Calculated properties

Fm-3m SrF2(111) on P4/n SrBr2(110) by r2SCAN+rVV10 with HSE06 band edges → VBO (SrF2 relative to SrBr2) -2.72 eV, CBO (SrF2 relative to SrBr2) 0.845 eV
Zn0.375Cd0.625Se/Zn0.1875Mg0.8125S0.1875Se0.8125 heterojunction, pseudomorphic on InP(001) by HSE06 + SOC → CBO (Zn0.1875Mg0.8125S0.1875Se0.8125 relative to Zn0.375Cd0.625Se) 0.926 eV, VBO (Zn0.375Cd0.625Se relative to Zn0.1875Mg0.8125S0.1875Se0.8125) 0.734 eV, calculated energy gap of Zn0.375Cd0.625Se 1.62 eV, calculated energy gap of Zn0.1875Mg0.8125S0.1875Se0.8125 3.28 eV